formula; symmetry; system; theory; computed minimum direct energy gap [eV]
Al₂B₃N₅; Imm2; P = 6 GPa; HSE06; 4.619
AlB₃N₄; P4̄m2; -; evGW0@r2SCAN; 5.229
Cd₅STe₄; I4̄; -; HSE06; 1.522
CsNaCdS2; I-4m2; -; GGA-PBEsol; 1.684
Mg4CdZnO6; C2/m; -; r²SCAN; 3.281
LiYPdGe; F4̄3m; -; HSE06; 1.097
PbZn₃SSe₃; Pmm2; -; GGA-PBEsol; 1.429
InAl₄P₄As; R3m; uniaxial [11̄00] strain of +1%; DD-RSH-CAM+SOC; 2.771